First-principles data

At the DFT-PBEsol level, Mg2Ge2P3As in No. 5 shows a computed band gap of 1.25 eV. At the DFT (r2SCAN) level, SnSiGe2 in P-4m2 (-2.25% biaxial strain in the (001) plane) shows a computed band gap of 0.30 eV.